Calculated properties

compound; space group; system; theory; remark; result
Nb3Ru; Cmcm; (001) surface, 4.5 Å film; HSE06; doubtful: it includes the strain energy of another functional's geometry; γ_surf 2.58 J m⁻²
(100) Sr₂Pd₂Bi₃ surface; C2/m, monoclinic; 5.3 Å film; v2-sregTM; doubtful; E_vac − E_F 2.74 eV
A15 Nb₃Rh; -; W substitutional on Nb, 16.7% W; TM; -; density of electronic states g(E) within roughly 0.4 eV on either side of the Fermi level 0.971 states/eV per atom
RhAlCl₆; -; Co substitutional on Rh in a sheet, 1 in 4; HSE06; -; CBM depth below vacuum 4.90 eV
La₂PdGa₁₀; -; (101) film, about 13 Å thick (on the ordered crystal's own axes), with Ge for the outermost Ga; HSE06; -; calculated energy gap 0.00 eV
(010) ordered Ge₀.₅Si₀.₅O₂ surface; Cmmm, orthorhombic; 6.1 Å film; r2SCAN+D3(BJ)-ATM; -; E_vac − E_VBM 8.33 eV
Al₁₂Si; Im3̄, cubic; -; r²SCAN; -; "unit cell dimension a 7.546 Å; volumetric mass density 2.719 g/cm^3; average nearest-neighbour interatomic distance 2.727 Å; smallest interatomic separation 2.727 Å"
(110) InAu₂Sb surface; P4/mmm, tetragonal; 5.6 Å film; rev-vdW-DF2; doubtful: it includes the strain energy of another functional's geometry; γ_surf 0.56 J m⁻²
K2NaRhH6; P-3m1; neutral H vacancy, 30-atom cell; MS-PBEl; -; "net spin magnetic moment per cell 1 μB; largest local magnetic moment (spin contribution) 0.315 μB"
(110) lanthanum disilicate surface; C2/m, monoclinic; 11.4 Å film; PBEsol; -; E_vac − E_VBM 5.49 eV
CoPdNi4; P3m1; (11-20) surface, 5.1 Å film; r²SCAN; doubtful: it includes the strain energy of another functional's geometry; γ_surf 2.11 J m⁻²
Pb2SO4F2; C2/c; (001) surface, 8.2 Å film; LDA; -; CBM depth below vacuum 2.36 eV